* hydroxylated monoclinic HfO2(-111), with 2.3 terminal OH and 2.3 bridging OH per nm², reaction O-H* + ZrBr4 → O-ZrBr3* + HBr (first ligand exchange), 1.31 nm² cell: r²SCAN+rVV10 (remark: other bonds change too) Δμ⊥ per cell (TS minus unreacted surface, positive toward vacuum) -0.51 e Å, highest occupied level of the slab relative to the vacuum level after the reaction and removal of any gaseous product -7.45 eV, position of the reacted slab's lowest empty electronic state relative to E_vac after release of any product gas -3.35 eV, outward dipole moment change Δμ per cell after the reaction step, relative to the surface before it, excluding any gas-phase product -0.58 e Å
* Al₀.₅Ga₀.₅N(0001) with H covering the rest of the surface, reaction CH3* + H* → CH4(g) (recombinative desorption) at two neighbouring top atoms (Ga-CH3 and Ga-H), one top atom in four left bare, the rest capped with H, 1.02 nm² cell: r²SCAN+rVV10 (remark: one random arrangement of the alloy) Δμ⊥ per cell (TS minus unreacted surface, positive toward vacuum) 0.20 e Å, outward dipole moment change Δμ per cell after the reaction step, relative to the surface before it, excluding any gas-phase product -0.03 e Å
* H/Si₀.₅Ge₀.₅(100)-(2×1) at a coverage of one H on each dimer atom, etch step (*Ge)(*GeH)(*Si)SiH + H2O2(g) → (*GeH)(*Si)SiH(OH) + *Ge(OH) (H2O2 breaking the Si-Ge back bond), 1.22 nm² surface cell, reaction at Si breaking its 2.40 Å bond, initial-state bond distances 1.49 Å (H), 2.36 Å (Si), 2.40 Å (Ge) and 2.45 Å (Ge): r²SCAN+rVV10 (remark: one random arrangement of the alloy) outward surface dipole change per cell from before to after the step, with any gas-phase product removed 0.07 e Å
* Ge(100)-(2×1), with one H on each dimer atom, etch step (*Ge)2(*GeH)GeF + F2(g) → (*Ge)(*GeH)GeF2 + *GeF (F2 breaking the Ge-Ge back bond), 1.28 nm² cell: r²SCAN+rVV10 outward surface dipole change per cell from before to after the step, with any gas-phase product removed -0.23 e Å
* SiO₂ (amorphous, F coverage 4.1 nm⁻²), etch step (*O)3SiF + CF4(g) → (*O)2SiF2 + *OCF3 (CF4 breaking the Si-O back bond), at the silicon atom that originally has one 1.56 Å Si-F bond and 1.61, 1.62 and 1.64 Å Si-O bonds, losing the 1.64 Å bond, 1.45 nm² per cell: r²SCAN+rVV10 (remark: one patch of a glass that a learned potential made; one site of one small amorphous model; the surface is metastable, as it has a lower form) Δμ⊥ per cell (initial surface → TS, outward positive) -0.26 e Å, Δμz per cell (surface with adsorbed products − initial surface, z pointing out of the surface) -0.06 e Å